According to r²SCAN, a Zn atom (bonded to 4 O; to 5 O without the defect; 2.40 Å from the defect) at an O vacancy (charge +2; the missing O was bonded to 1 In, 1 Ga and 2 Zn; nearest metals Zn at 2.2 Å, Ga at 2.3 Å, Zn at 2.4 Å, In at 2.6 Å and Zn at 3.4 Å) in amorphous multicomponent oxide with In, Ga and Zn cations in a mole ratio of 2:1:3 (remark: not checked against measurements; a learned potential made the glass; without the cell's charged background, about 0.2 eV higher per unit of positive charge; with the core hole its sign may differ) has an initial-state Zn 1s binding-energy shift (relative to its element's mean in the defect-free film) of 0.24 eV and an initial-state Zn 1s binding-energy shift (relative to the same atom without the defect) of 0.32 eV.
At the r2SCAN+rVV10 level, the removal of one surface atom as GeF4(g) on fluorinated rutile GeO2(110) slab (initially 5.6 terminal F nm⁻² and 5.6 μ-F nm⁻²) with 0.9 O nm⁻² exchanged for 2 F each (1.07 nm^2 surface supercell) (remark: not checked against measurements; a rebuilt layer, which a real surface needn't reach; an upper bound; sensitive to the slab's thickness) shows a removal energy (at the easiest site found, with any ligands taken from the surface) of 3.77 eV.
According to HSE, Ga on Zr's site next to Nb on Zr's site in monoclinic ZrO2 [P21/c] (charge -1, spin 1/2, about C1 symmetry, nucleus: Ga with 5 O at 1.93 to 2.09 Å, part of the defect, 3.15 Å from the atom with the most spin) (remark: the isotropic part lacks core polarization) has a principal ⁶⁹Ga hyperfine value (smallest in size) of 104 MHz, a principal ⁶⁹Ga hyperfine value (middle in size) of 104 MHz and a principal ⁶⁹Ga hyperfine value (largest in size) of 107 MHz.
According to one-shot HSE06 on r2SCAN+rVV10 orbitals and geometries, a free-standing (010) film of 6 cation layers cut from polar orthorhombic (Pca21) ZrO2 (polar axis c, 2×1 cell, bare, doped with 1 Ti for Zr per 54 Å² cell, dopants in the second cation layer) (remark: not checked against measurements) has a solution energy (taking up rutile TiO2 and giving off monoclinic ZrO2) of -0.307 eV per Ti.